| formula | symmetry | case | method | remark | result |
|---|---|---|---|---|---|
| aluminum nitride | - | defect pair of substitutional germanium on the aluminum site and a nitrogen-site vacancy, in its lowest form at each charge | r2SCAN | not checked against measurements | lowest principal elastic dipole moment at charge 0 (positive sign: defect expands the lattice) -4.6 eV; median of the three elastic dipole tensor eigenvalues for the defect with charge 0 (positive when the crystal tends to expand) -4.6 eV; maximum eigenvalue of the elastic dipole tensor P_ij for q = 0 (positive = expansive) 14.0 eV |
| 3C-silicon carbide | - | defect pair of substitutional oxygen on the carbon site and a carbon-site vacancy, in its lowest form at each charge | HSE06 | not checked against measurements | lowest principal elastic dipole moment at charge 0 (positive sign: defect expands the lattice) -27.0 eV; median of the three elastic dipole tensor eigenvalues for the defect with charge 0 (positive when the crystal tends to expand) 3.8 eV; maximum eigenvalue of the elastic dipole tensor P_ij for q = 0 (positive = expansive) 15.6 eV |
| β-Ga2O3 | C2/m | interstitial Au, in the lowest form on its migration path | PBEsol | not checked against measurements | algebraically smallest eigenvalue of P_ij, the elastic dipole tensor, in the +1 charge state with E_F at the valence-band edge (positive if the crystal expands) 14.6 eV; middle eigenvalue of the elastic dipole tensor, charge state +1, E_F at the valence band maximum (positive for lattice expansion) 20.4 eV; highest elastic dipole principal value for the defect with charge +1, Fermi level at the top of the valence band (expansion positive) 23.6 eV |
| monoclinic hafnium oxide | P21/c | defect pair of an oxygen self-interstitial and an oxygen self-interstitial, in its lowest form at each charge | HSE06 | not checked against measurements | algebraically smallest eigenvalue of P_ij, the elastic dipole tensor, in the +2 charge state with E_F at the valence-band edge (positive if the crystal expands) 5.3 eV; middle eigenvalue of the elastic dipole tensor, charge state +2, E_F at the valence band maximum (positive for lattice expansion) 13.7 eV; highest elastic dipole principal value for the defect with charge +2, Fermi level at the top of the valence band (expansion positive) 16.7 eV |
| silicon | - | defect pair of carbon on a lattice site and nitrogen on a lattice site, in its lowest form at each charge | DD-r2SCAN | - | algebraically smallest eigenvalue of P_ij, the elastic dipole tensor, in the -1 charge state with E_F at the valence-band edge (positive if the crystal expands) -33.1 eV; middle eigenvalue of the elastic dipole tensor, charge state -1, E_F at the valence band maximum (positive for lattice expansion) -33.1 eV; highest elastic dipole principal value for the defect with charge -1, Fermi level at the top of the valence band (expansion positive) -3.7 eV |
| alpha-quartz silica | - | substitutional silver on the silicon site, in its lowest form at each charge | DD-r2SCAN | depends on the cell's size; not checked against measurements | algebraically smallest eigenvalue of P_ij, the elastic dipole tensor, in the -1 charge state with E_F at the valence-band edge (positive if the crystal expands) 2.7 eV; middle eigenvalue of the elastic dipole tensor, charge state -1, E_F at the valence band maximum (positive for lattice expansion) 2.9 eV; highest elastic dipole principal value for the defect with charge -1, Fermi level at the top of the valence band (expansion positive) 18.1 eV |
| monoclinic IGZO | P2/m | defect pair of substitutional lithium on the zinc site and substitutional tungsten on the indium site, with its cations ordered, in its lowest form at each charge | HSE06 | the supercell may bias an open shell's anisotropy; not checked against measurements | lowest principal elastic dipole moment at charge 0 (positive sign: defect expands the lattice) -7.0 eV; median of the three elastic dipole tensor eigenvalues for the defect with charge 0 (positive when the crystal tends to expand) -5.1 eV; maximum eigenvalue of the elastic dipole tensor P_ij for q = 0 (positive = expansive) -4.1 eV |
| gallium nitride | - | palladium interstitial, in the lowest form on its migration path | HSE06 | not checked against measurements | lowest principal elastic dipole moment at charge 0 (positive sign: defect expands the lattice) 21.3 eV; median of the three elastic dipole tensor eigenvalues for the defect with charge 0 (positive when the crystal tends to expand) 24.6 eV; maximum eigenvalue of the elastic dipole tensor P_ij for q = 0 (positive = expansive) 30.5 eV |
| magnesium oxide | - | defect pair of substitutional sodium on the magnesium site and an oxygen-site vacancy, in its lowest form at each charge | DD-r2SCAN | not checked against measurements | algebraically smallest eigenvalue of P_ij, the elastic dipole tensor, in the +1 charge state with E_F at the valence-band edge (positive if the crystal expands) 5.4 eV; middle eigenvalue of the elastic dipole tensor, charge state +1, E_F at the valence band maximum (positive for lattice expansion) 10.4 eV; highest elastic dipole principal value for the defect with charge +1, Fermi level at the top of the valence band (expansion positive) 10.4 eV |
| α-alumina | - | copper interstitial, in its lowest form at each charge | HSE06 | the supercell may bias an open shell's anisotropy; not checked against measurements | algebraically smallest eigenvalue of P_ij, the elastic dipole tensor, in the +2 charge state with E_F at the valence-band edge (positive if the crystal expands) 6.4 eV; middle eigenvalue of the elastic dipole tensor, charge state +2, E_F at the valence band maximum (positive for lattice expansion) 10.2 eV; highest elastic dipole principal value for the defect with charge +2, Fermi level at the top of the valence band (expansion positive) 38.9 eV |
| rhodium | - | molybdenum–vacancy pair, in the lowest form on its migration path | RPBE | the same calculation in PBEsol missed its lab check | P_min, lowest principal value of the elastic dipole tensor P_ij (P > 0 for expansion) -5.3 eV; intermediate eigenvalue of the elastic dipole tensor (positive for lattice expansion) -5.3 eV; highest principal component of the elastic dipole tensor, P_max (positive for expansion of the host) -5.1 eV |
| baddeleyite (zirconia) | - | defect pair of substitutional silicon on the zirconium site and an oxygen-site vacancy, in its lowest form at each charge | HSE06 | the supercell may bias an open shell's anisotropy; not checked against measurements | algebraically smallest eigenvalue of P_ij, the elastic dipole tensor, in the -1 charge state with E_F at the valence-band edge (positive if the crystal expands) -1.9 eV; middle eigenvalue of the elastic dipole tensor, charge state -1, E_F at the valence band maximum (positive for lattice expansion) 1.4 eV; highest elastic dipole principal value for the defect with charge -1, Fermi level at the top of the valence band (expansion positive) 8.0 eV |